Within HSE12s, Hf₃NbCo₂ (P4/mmm) is found to have a theoretical band gap of 0.0 eV.
Within LDA, Nb₄Au (C2/m) is found to have a theoretical band gap of 0.0 eV.
Within N12, the (100) surface of Mg2Zn2Al (P4/mbm) (13.2 Å film) is found to have a theoretical band gap of 0.0 eV.
Within vdW-DF3-opt1, Zr₅AgIn₄(110) surface (P4/mmm) (8.8 Å film) is found to have a theoretical band gap of 0.0 eV.
beta-PbO₂(001) surface (3.4 Å film) was studied in HSE06, where its theoretical band gap equals 2.5 eV. In experiments on bulk PbO2 (β, P42/mnm), the optical gap is 1.7 eV.
Zr₂AgAuZn₄ (Amm2) was studied in HSEsol, where its theoretical band gap equals 0.0 eV.
Within HSE06, Co₂NiCu(100) surface (I-4m2) (5.3 Å film) is found to have a theoretical band gap of 0.0 eV.
A (110) film of MnFe₂PdNi₂ (about 7 Å thick) was studied in mBEEF, where its theoretical band gap equals 0.0 eV.
Within HSE06, the (010) surface of FrAsH (C2/m) (5.7 Å film) is found to have a theoretical band gap of 1.1 eV.
Within TM, TiTa₅W₆(001) surface (Immm) (20.3 Å film) is found to have a theoretical band gap of 0.0 eV.
Within r2SCAN, Ca₂Cu₃ (P-3m1) is found to have a theoretical band gap of 0.0 eV.
Within HISS, AgIn₄(001) surface (I4/m) (9.8 Å film) is found to have a theoretical band gap of 0.0 eV.
TaNiSi (P-62m) was studied in BEEF-vdW, where its theoretical band gap equals 0.0 eV.
Ba2Al (P-62m) was studied in HSE03, where its theoretical band gap equals 0.0 eV.
Ni₃PtSi₄ (Pm) was studied in r2SCAN, where its theoretical band gap equals 0.0 eV.
Within HISS, Sr₂PbSnO₆ (P2₁/c) is found to have a theoretical band gap of 3.0 eV.
Y₅Te(110) surface (P4/mmm) (10.7 Å film) was studied in r2SCAN, where its theoretical band gap equals 0.0 eV.
Within HSE03, YScTa2Ir4Sb4 (Pm) is found to have a theoretical band gap of 1.2 eV.
Within PBEsol, a (11-20) film of RbScS2 (about 10 Å thick, with K for the outermost Rb) is found to have a theoretical band gap of 1.6 eV.
K₂TlBr₃(001) surface (Immm) (13.9 Å film) was studied in HSE06, where its theoretical band gap equals 4.4 eV.
Within HISS, a (100) film of CuGa₂AsTe₂ (about 10 Å thick (on the ordered crystal's own axes), with P for the outermost As) is found to have a theoretical band gap of 0.6 eV.
CuSbS₂(110) surface (C2/c) (14.7 Å film) was studied in sX-LDA, where its theoretical band gap equals 0.7 eV. In experiments on bulk CuSbS2 (phase not stated), the band gap is 1.55 eV (300 K, indirect, optical absorption).
Within LDA, LaScAl₂O₆ (Imm2) is found to have a theoretical band gap of 3.7 eV.
Rb₂SbF₅ (Cmcm) was studied in HSE06, where its theoretical band gap equals 6.0 eV.
Within HISS+SOC, LaRhSn₃ (I4mm) is found to have a theoretical band gap of 0.0 eV.
ZrRuRh₂ (P4/mmm) was studied in PBEsol, where its theoretical band gap equals 0.0 eV.
Within HISS, RbGdO₂(11-20) surface (R-3m) (7.0 Å film) is found to have a theoretical band gap of 3.6 eV.
Within HSE03, YCuPb(10-10) surface (P6₃mc) (15.8 Å film) is found to have a theoretical band gap of 0.0 eV.
Sc₂Co₂Zn(100) surface (Immm) (5.9 Å film) was studied in vdW-DF2, where its theoretical band gap equals 0.0 eV.
A (100) film of PdZrSb2 (about 8 Å thick (on the ordered crystal's own axes), with Bi for the outermost Sb) was studied in rVV10, where its theoretical band gap equals 0.0 eV.
A (11-20) film of V₂IrC (about 7 Å thick (on the ordered crystal's own axes), with Ru for the outermost Ir) was studied in HSE06, where its theoretical band gap equals 0.0 eV.
La₃ScO₆ (Amm2) was studied in HSE06, where its theoretical band gap equals 5.1 eV.